Task: estimate the PET-OMat-S (machine-learned potential) result for the (110) surface plane of TaCu₂Al (P4/mmm) (10.1 Å film).
Answer: surface energy 1.8 J/m²

Task: estimate the r²SCAN result for the (11-20) surface of CoCuO3 (R-3) (9.7 Å film) (remark: doubtful).
Answer: surface energy 1.0 J/m²

Q: What does vdW-DF-C09 give for the (110) surface plane of HfNi₈ (I4/mmm) (10.7 Å film) (remark: doubtful: it includes the strain energy of another functional's geometry)?
A: The surface energy is 3.0 J/m².

Q: What does r²SCAN give for the (11-20) surface plane of Tl₂MnSnCl₆ (R-3) (11.1 Å film) (remark: not the ground state)?
A: The surface energy is 0.1 J/m².

Q: What does HSE12 give for the (100) surface plane of Zr₂PtSi₂ (Immm) (5.7 Å film) (remark: doubtful: it includes the strain energy of another functional's geometry)?
A: The surface energy is 2.4 J/m².

Task: estimate the PBEsol result for the (010) surface plane of ordered In₀.₅GaAl₀.₅O₃ (C2/c) (9.0 Å film).
Answer: surface energy 1.3 J/m²

Q: What does r2SCAN+SOC give for the (100) surface plane of Ta₃Mo (I4/mmm) (6.9 Å film)?
A: The surface energy is 2.7 J/m².

Q: What does MACE-MPA-0 (machine-learned potential) give for the (10-10) surface plane of Hf₂N (P-3m1) (13.9 Å film)?
A: The surface energy is 2.0 J/m².